formula  symmetry  system  functional  remark  heat of formation [eV/atom]
Nb$_4$Si$_4$BiSb$_3$  I4mm  -  r2SCAN  -  -0.39
Ta2Fe3Co  P63/mmc  -  r2SCAN  -  -0.10
MoTa  P4mm  -  PET-MAD-S 1.6 (machine-learned potential)  -  -0.16
Zr$_3$Hf$_2$Se$_7$Te$_3$  Cm  free-standing 2D crystal, layer number N = 1  HSE06+D3(BJ)  doubtful: it includes the strain energy of another functional's geometry  -1.20
Zr$_6$C$_3$O$_2$  C2/m  -  SCAN+rVV10  doubtful: it includes the strain energy of another functional's geometry  -1.76
CdPb5S6  C2/m  -  HSE06  -  -0.57
FrRbCu2Te2  Cm  -  MS-B86bl  doubtful: it includes the strain energy of another functional's geometry  -0.59
Zn5SeTe4  I-4m2  -  HSE06  -  -0.66
AsTe$_2$  P$\bar{3}$m1  -  PET-OMat-S (machine-learned potential)  -  0.04
PtK$_2$  Fm$\bar{3}$m  -  r2SCAN  -  -0.03
CdGaSbSe  R3m  -  HSE06  -  -0.50
Cs$_5$H$_4$Br  C2/m  -  r2SCAN  -  -0.62
YZnRhGe2  I-4m2  -  rMS-RPBEl  doubtful: it includes the strain energy of another functional's geometry  -0.70
LuInO$_3$  Cmcm  -  HSE06  -  -2.61
Ag7InSn2  C2/m  -  PET-OMat-S (machine-learned potential)  -  -0.01
ZnCd$_2$SeTe$_2$  I$\bar{4}$m2  -  optB88-vdW  -  -0.49
Mn4GaAl5  C2/m  -  optPBE-vdW  doubtful: it includes the strain energy of another functional's geometry  -0.20
SnSi$_4$Ge$_4$C  Cm  -  BLYP  doubtful: it includes the strain energy of another functional's geometry  0.28
CoRu$_3$WSi$_5$  P4mm  -  r2SCAN  -  -0.38
LaLuCu2O5  Cm  -  PBEsol  -  -2.15
Ag$_4$Pd$_4$Mg  I4/mmm  -  SevenNet-l3i5 (machine-learned potential)  -  -0.17
Mo$_5$Ta$_3$  Im$\bar{3}$m  -  LDA  doubtful: it includes the strain energy of another functional's geometry  -0.14
Zr4ZnSb  P4/mcc  -  PET-MAD-S 1.6 (machine-learned potential)  -  -0.43
TiNi$_6$Ge$_4$  P$\bar{6}$m2  -  r2SCAN  -  -0.34
ZnPdTi$_2$  I4/mmm  -  PBEsol  -  -0.37
Cr3Si-type PtMo$_3$  -  -  GAM  doubtful: it includes the strain energy of another functional's geometry  -0.02
Zn$_2$BaSi$_2$  I4/mmm  -  PET-OMAD-S (machine-learned potential)  -  -0.35
Mg4Te3S  Cm  -  PET-OMAD-S (machine-learned potential)  -  -0.94
SnPb$_4$S$_2$Se$_3$  Cm  -  PBEsol  doubtful: it relaxed to a cell whose proportions differ from the given one's by over 8%  -0.53
Y5PtAu4  P4/mmm  -  PBEsol  -  -0.92
AlCo$_3$Nb$_2$  P6$_3$/mmc  -  BEEF-vdW  -  -0.28
RhAl3  Pnma  -  PET-OMat-S (machine-learned potential)  -  -0.64